Computed values

With r²SCAN, we obtain for Au4Tl2Si (C2/m) a formation energy from the elements of -0.08 eV/atom.